Computed values

formula & symmetry & system & functional & result \\
\hline
AgPt₂Fe & P4/mmm & - & DFT-PBEsol & uniaxial magnetocrystalline anisotropy constant Ku (positive for easy axis) 11.12 MJ/m³; orbital contribution to the magnetic moment of the most magnetic element 0.054 Bohr magnetons; ν_VRH 0.341; isotropic aggregate VP 4.355 km/s; polycrystalline transverse sound velocity 2.140 km/s; θD from the mean sound velocity 293.1 K \\
CaB₂F₈ & P3̄m1 & -0.8% biaxial strain in the (0001) plane & r²SCAN0 & calculated direct band gap 11.69 eV \\